Calculated properties

Task: estimate the r2SCAN result for the point defect Ti_{Y} in YAG (Al5Y3O12) (space group Ia-3d) (remark: the spin is unsure).
Answer: number of unpaired electrons in the +1 charge state 0.0, number of unpaired electrons in the 0 charge state 1, number of unpaired electrons in the -1 charge state 2, Ti local moment for q = 0 (PAW sphere) 0.92 Bohr magnetons and Ti local moment for q = -1 (PAW sphere) 1.66 Bohr magnetons

Task: estimate the RPBE result for the D023 Al3Zr(114) / 7.7 O atoms per nm² / D023 Al3Zr(114) junction (bottom-to-top order, close-packed directions parallel, both leads aligned) (remark: the same calculation in r2SCAN missed its lab check; an idealized interface; the parted faces rebuild).
Answer: minimum work of separation 1.14 J/m²

Q: What does ωB97M-V//ωB97X-D3(BJ) give for [CF3OH]⁻ (loose complex) → F⁻ + CF2OH in the gas phase (parent molecule: trifluoromethanol) (remark: not checked against measurements)?
A: The D(0 K) is 2.77 eV.

Q: What does HSE06 ΔSCF give for an O atom (bonded to 1 Zn at 2.14 Å, 2 Hf at 2.17 to 2.33 Å and 1 In at 2.25 Å; 0.7 Å into the amorphous InGa3Zn2O8 from the interface) in a stack of HfO2 on InGa3Zn2O8 (both amorphous) (remark: atoms' shifts narrowly missed their lab check; one small model of the interface)?
A: The O 1s binding energy shift relative to the average inside the amorphous InGa3Zn2O8 is -0.99 eV.

Task: estimate the optB88-vdW//rev-vdW-DF2 result for SiCl2CH3 on W(110) (remark: the same calculation in rev-vdW-DF2 missed its lab check).
Answer: E_form using CH4, SiH4, HCl and H2 gases as references -3.47 eV

Q: What does HSE06-D3(BJ)//r2SCAN+rVV10 give for the reaction Al(acnac)2* + Hacnac(g) → Al(acnac)3* + H* (on O) (acnac = 4-iminopent-2-en-2-olate) at a top Al atom (originally bonded to 3 O) on bare a-Al2O3 (in-plane supercell area: 1.11 nm2) (remark: not checked against measurements; a state may be metastable; crowded by its periodic images; one patch of a glass that a learned potential made)?
A: The reaction energy of the ligand uptake step is -1.09 eV.

Task: estimate the r2SCAN+rVV10 result for single Sn adatom on a free-standing pristine 1T-PtS2 monolayer (remark: this method missed its lab check; may not be converged).
Answer: adsorption energy at the most stable site, relative to the isolated atom (positive = bound) 2.28 eV, ETS − E_free atom for penetration through the sheet 0.87 eV, adsorption energy at the most stable site relative to bulk Sn, negative if more stable than the bulk 1.11 eV and saddle-point energy for Sn permeation through the sheet, relative to bulk Sn 4.26 eV

Task: estimate the rev-vdW-DF2 result for CH2C(CH)CH2_ad on N-term. ε-TaN(10-11).
Answer: d(C_ads–Ta_surf), shortest 2.15 Å, maximum C-H bond length within the adsorbate 1.10 Å and max. C-C bond length (adsorbate) 1.46 Å

Q: What does RPBE//rev-vdW-DF2 give for the bimolecular surface reaction of RhCl(PF3)2 and BH2 adsorbates to Rh(PF3)2 and BH2Cl adsorbates on the (111) face of rhodium (remark: this method puts whole depositions too far uphill)?
A: The reaction energy E_rxn, non-interacting separate adsorbates is -0.01 eV.

Q: What does rev-vdW-DF2 give for CH3CH(CH2)NCHCNC(CH2)CH2 adsorbed on δ-Ni2Si(100) (b < a < c setting) with Ni termination?
A: The d(C_ads–Ni_surf), shortest is 1.90 Å, the d(N_ads–Ni_surf), shortest is 1.95 Å, the d(N_ads–Si_surf), shortest is 1.84 Å, the max. C-C bond length (adsorbate) is 1.53 Å and the maximum C-N bond length within the adsorbate is 1.48 Å.

Q: What does CCSD(T)//ωB97X-D3(BJ) give for the fragmentation of gaseous Sn(SH) into Sn⁻ and SH upon electron attachment (remark: not checked against measurements)?
A: The thermochemical threshold at 0 K is 1.70 eV.

Q: What does LAK on r2SCAN geometries give for an O atom (bonded to 1 In and 2 Ga; 2.77 Å from the defect) at interstitial H (charge -1; as a hydroxyl; nearest metals In at 2.6 Å, Ga at 2.8 Å, Ga at 2.8 Å, In at 2.9 Å and Ga at 3.0 Å) in a-InGaO (In:Ga = 3:1) (remark: such values missed their lab check; a learned potential made the glass; it may ionize in a larger cell; metals trap two of the electrons, and in HSE06 such forms are almost never as stable as charge +1)?
A: The ¹⁷O C_Q is 3.25 MHz.

Task: estimate the r2SCAN+rVV10 result for a slab model of the tetragonal HfO2 (112) surface (P42/nmc, free-standing, 8 cation layers) (indices based on a 3.6 × 3.6 × 5.2 Å unit cell, +1.5% in-plane biaxial strain, no adsorbates) (remark: not checked against measurements; it may have no barrier to the lower form; only metastable).
Answer: cation interlayer distance d_7,8, counted from the higher-vacuum-level face 1.363 Å

Q: What does LDA give for Pca21-phase HfO2 doped with 6.25% Al and 3.12% Ti (cation-site basis) and containing 1.56% compensating O vacancies (O-site basis) (0 GPa, Hf29Al2TiO63 quasirandom supercell, single configuration, single domain, 1-axis on the long axis, 3-axis on the polarization vector as defined from cubic fluorite) (remark: not checked against measurements; uncertain, as one strain is very soft)?
A: The piezoelectric modulus d33 is -2.3 pm/V, the piezoelectric modulus d31 is -1.2 pm/V, the piezoelectric modulus d32 is -3.2 pm/V, the piezoelectric modulus d15 is -1.8 pm/V and the piezoelectric modulus d24 is 13.8 pm/V.

Q: What does ωB97M-V//ωB97X-D3(BJ) give for removal of one neutral fluorine atom from gaseous GeOF2⁻ to leave GeOF⁻ (remark: not checked against measurements)?
A: The D(0 K) is 3.63 eV.

Q: What does r2SCAN+rVV10 give for antipolar HfO2 (orthorhombic, Pbca, No. 61) with cation-site occupancies of 12.5% Y and 6.25% Ce and a compensating O-site vacancy fraction of 3.12% (zero pressure, one Hf26Y4Ce2O62 SQS)?
A: The pseudocubic short-axis length is 5.094 Å, the intermediate edge length of the pseudocubic cell is 5.118 Å and the long-axis lattice parameter of the pseudocubic cell is 5.224 Å.

Q: What does r2SCAN + a Boltzmann size-effect model give for InAu3 (space group Pmmn) ((001) top surface, in-plane current perpendicular to [100], single crystal, fully diffuse surfaces, setting with a < b) (remark: not checked against measurements; its bulk resistivity comes from a calculation that missed its lab check)?
A: The resistivity of a 5 nm wide square wire at 295 K is 29.4 μΩ cm, the resistivity of a 10 nm wide square wire at 295 K is 20.7 μΩ cm and the resistivity of a 20 nm wide square wire at 295 K is 16.3 μΩ cm.

Task: estimate the r2SCAN result for a Ga dangling bond back-bonded to three N atoms near the Al2O3/Al0.25Ga0.75N(0001) interface (0.9 Å into the Al0.25Ga0.75N from interface 1, the Ga face, (0001), of Al0.25Ga0.75N against Al2O3, total charge 0, reaction: Ga• + HCl → Ga-Cl + H) (remark: one path at one site in one model; the released atom ends up bonded, not free; not checked against measurements).
Answer: activation energy of the forward reaction 0.05 eV, Ea,rev 0.62 eV and ΔE_rxn -0.57 eV

Task: estimate the HSE06 on r2SCAN geometries result for a Ga atom (bonded to 4 O at 1.83 to 1.89 Å) in amorphous oxide with a metal composition of In:Ga:Zn = 4:1:1 (pristine, quenched model 3) (remark: such values missed their lab check; a learned potential made the glass).
Answer: ⁷¹Ga NMR quadrupolar coupling parameter C_Q -9.5 MHz

Q: What does PW6B95-D3(BJ)//ωB97X-D3(BJ) give for the gas-phase silylation Ru(EtCp)(dmpd) + SiH4 → Ru(SiH3)(dmpd) + EtCpH (EtCpH: 1-ethylcyclopentadiene, dmpd: 2,4-dimethylpentadienyl) (remark: not checked against measurements)?
A: The ΔrH(298 K) is 265.5 kJ mol⁻¹.

Task: estimate the ωB97M-V//r2SCAN+rVV10 result for tricarbonyl(trimethylenemethane)ruthenium adsorbed on a full inhibitor layer of (dimethylamino)trimethylsilane (bound by SiMe3(NMe2) + H* → SiC3H9* + C2H7N; 2.8 per nm²), less one molecule per cell, on amorphous SiO2 with 4.1 OH per nm² (1.45 nm² cell) (remark: not checked against measurements; one patch of a glass that a learned potential made; the slab has a lower form).
Answer: E_ads of the molecule (negative = bound) -0.72 eV

Task: estimate the PBEsol result for wurtzite AlN with 8.33% Dy on the cation sublattice (zero external stress, random alloy modelled by one Al44Dy4N48 SQS, no domain walls) (remark: not checked against measurements).
Answer: 33 component of the piezoelectric stress tensor e 1.75 C/m², 31 component of the piezoelectric stress tensor e -0.68 C/m², 15 component of the piezoelectric stress tensor e -0.35 C/m² and effective thin-film piezoelectric coefficient e31,f -1.34 C/m²

Task: estimate the PBE0-D3(BJ) on r2SCAN+rVV10 geometries result for the reaction Si-O + H2O → Si-OH + H-O of one molecule with one Si-O bond in amorphous phase of La2Si2O7 (single reaction site chosen for low E_product, 1.62 Å bond, first shell of attacked Si: 4 O, of leaving O: 1 Si and 2 La, θ at O = 100° and 145° relative to the bond) (remark: not checked against measurements; a learned potential made the glass; other bonds change too; the search is unsure in glasses with a metal).
Answer: energy of the molecular precursor state relative to the gas-phase molecule plus the empty glass -0.40 eV

Task: estimate the r2SCAN result for an O atom (bonded to 2 Ga and 2 Zn; 2.34 Å from the defect) at an O vacancy (charge 0; the missing O was bonded to 1 Ga and 2 Zn; nearest metals Ga at 1.4 Å, Zn at 1.8 Å, Zn at 1.9 Å, Ga at 2.9 Å and Ga at 3.0 Å) in InGaZnO4 (amorphous, quench rate = 3 K/ps) (remark: such values missed their lab check; a learned potential made the glass; the sign means little, as η is near 1).
Answer: ¹⁷O C_Q 3.18 MHz and ηQ 0.91